DFT results

The (10-10) surface of TiCoAl in P-62m (13.9 Å film) was studied in PBEsol, where its work function equals 4.4 eV.